[vdW-DF3-opt2] orthorhombic Sc2HfPd3Ge3 (Amm2), (010) surface, d_slab = 11.6 Å: work function = 3.79 eV